Simulation summary

RbPHSe3 in C2/m, #12
functional: r2SCAN+rVV10 shifted to the HSE06 gap
b-axis refractive index at 589 nm: 2.45
refractive index n for 589 nm light polarised at 36° to the c axis: 2.50
refractive index at 589 nm in a direction 49° from the a axis: 2.58

Y5MgAl3 in P6_3/mcm, #193
functional: r2SCAN
reflectance dip wavelength: 390 nm
dip reflectance: 43 %

Pd2Sn3 in P63/mmc
functional: r2SCAN
Fermi-level density of states g(E_F) in the presence of SOC: 0.30 per eV per atom

KTlTeF6 in P-31c
functional: r2SCAN
tellurium 5s occupation number per atom: 1.8
normalized first moment of the occupied Te 5s projected density of states about the VBM: -8.48 eV
tellurium 5p occupation number per atom: 1.4
normalized first moment of the occupied Te 5p projected density of states about the VBM: -6.35 eV
fluorine 2p occupation number per atom: 5.6
normalized first moment of the occupied F 2p projected density of states about the VBM: -4.11 eV